Simulation summary

[LMBJ] MnCl2 (No. 125) (remark: doubtful): electron effective mass = 4.10 m0